transition-state theory on r2SCAN+rVV10 run on pristine Si–Co–Si trilayer-terminated CoSi2(111), reaction Hf(NMe2)4 → Hf(NMe2)3* + NMe2* (Hf(NMe2)4 = tetrakis(dimethylamido)hafnium), in-plane cell area 1.10 nm², pressure of the gas 10 Pa (remark: this method missed its lab check on sticking probabilities; crowded by its periodic images; the product can fall back, so it assumes a further step that takes 1 s) finished: log10 of the net rate per site in s⁻¹ at 150 °C, for this reaction in the absence of competing ones = -2.5, log10 of the net rate per site in s⁻¹ at 250 °C, for this reaction in the absence of competing ones = -2.0, log10 of the net rate per site in s⁻¹ at 350 °C, for this reaction in the absence of competing ones = -1.7, log10 of the net rate per site in s⁻¹ at 450 °C, for this reaction in the absence of competing ones = -1.5